Simulation summary

We ran DFT (r2SCAN) on Nb₅VW₄ (space group P4/mmm, #123) and found that its resistivity times mean free path along worst axis is 15.2 ×10⁻¹⁶ Ω m².